Computed values

With r2SCAN and r2SCAN+rVV10, we obtain for monoclinic Pb2Te3 in C2/c a high-frequency dielectric constant ε_∞ of 19.5, an ionic contribution to the dielectric constant of 57.9, an index of refraction (n) of 4.42, a birefringence Δn of 0.516, a sub-bandgap reflectance of 0.398 and an optical polarizability of 35.0 Å³ per formula unit.

Calculations on holes in tetragonal LiReO2F4 in P-421m with HSE06 + SOC (remark: The holes are so heavy that they may hop rather than move in bands, which the calculation assumes) yield a 900 K Seebeck coefficient when doped to 1e+18 carriers per cubic centimeter of 859 μV/K, a 900 K Seebeck coefficient when doped to 1e+19 carriers per cubic centimeter of 660 μV/K, a 900 K Seebeck coefficient when doped to 1e+20 carriers per cubic centimeter of 462 μV/K and a 900 K Seebeck coefficient when doped to 1e+21 carriers per cubic centimeter of 260 μV/K.

Calculations on monoclinic AgAsSe3F6 in C2/m with r2SCAN+rVV10 and r2SCAN yield a wavenumber of the most intense infrared band of 682 1/cm, an intensity of the strongest infrared line of 403 km/mol, a total integrated IR intensity of 2198 km/mol and a maximum polar LO phonon wavenumber of 716 1/cm.

With r2SCAN, we obtain for Y3IrO7 in P21/m an energy above the ground-state hull of 11 meV per atom, an E_coh per atom of 6.51 eV/atom, a density ρ of 6.76 g/cc and a formation energy per atom including spin-orbit coupling of -2.946 eV/atom.

Calculations on holes in YP7 in P21/c with HSE06 + SOC yield a 900 K Seebeck coefficient when doped to 1e+18 carriers per cubic centimeter of 588 μV/K, a 900 K Seebeck coefficient when doped to 1e+19 carriers per cubic centimeter of 497 μV/K, a 900 K Seebeck coefficient when doped to 1e+20 carriers per cubic centimeter of 301 μV/K and a 900 K Seebeck coefficient when doped to 1e+21 carriers per cubic centimeter of 115 μV/K.

Calculations on rhombohedral BiInSe3 in R3m with r2SCAN yield a temperature derivative of the valence band maximum energy at 300 K without thermal expansion of 0.07 meV/K, a zero-point shift ΔE_VBM without lattice expansion of 17 meV and a valence band edge shift at 300 K (fixed lattice) of 32 meV.

Calculations on orthorhombic Ca2ZnP2 in Cmc21 (T = 300 K) with r2SCAN yield a Λ_median of heat-carrying phonons of 32 nm, a median speed of heat-carrying phonons of 3.1 km/s and a median τ_ph (heat carriers) of 8.2 ps.

With r2SCAN, we obtain for CaZn2WN4 in Pmn21 (remark: signs depend on the cell's orientation) a nonlinear optical coefficient d31 of 13.5 pm/V, a nonlinear optical coefficient d33 of -13.2 pm/V and a nonlinear optical coefficient d32 of 6.33 pm/V.

Calculations on electrons in Cu2Al2TeSe3 in C2 with HSE06 + SOC yield a 900 K Seebeck coefficient when doped to 1e+18 carriers per cubic centimeter of -423 μV/K, a 900 K Seebeck coefficient when doped to 1e+19 carriers per cubic centimeter of -233 μV/K and a 900 K Seebeck coefficient when doped to 1e+20 carriers per cubic centimeter of -96 μV/K.

With r2SCAN+rVV10, we obtain for monoclinic Na3Nd2PaTe6 in C2/m an abs(m_s) on Pa (SOC, no 4f moments) of 0.97 Bohr magnetons and a total spin moment without the 4f contribution (with SOC) of 1.50 μB per formula unit.

With HSE06 + SOC, we obtain for electrons in triclinic ZnAu2(CN)8·8H2O in P-1 a 900 K Seebeck coefficient when doped to 1e+18 carriers per cubic centimeter of -732 μV/K, a 900 K Seebeck coefficient when doped to 1e+19 carriers per cubic centimeter of -534 μV/K, a 900 K Seebeck coefficient when doped to 1e+20 carriers per cubic centimeter of -335 μV/K and a 900 K Seebeck coefficient when doped to 1e+21 carriers per cubic centimeter of -130 μV/K.

Calculations on triclinic DyCuW2O8 in P-1 with r2SCAN + SOC (remark: The undoped crystal's own electrons and holes change the coefficient by 10 μV/K or more up to 10¹⁸ per cm³ at 900 K, and the second set's often at heavier doping and lower temperature too. Those values hang on the gap, and on giving electrons and holes the same relaxation time. r2SCAN usually makes a gap too narrow. In the DFT code and without spin-orbit coupling, HSE06 gives these bands a gap of 2.37 eV) yield a S_undoped(600 K) of -574 μV/K and a S_undoped(900 K) of -437 μV/K.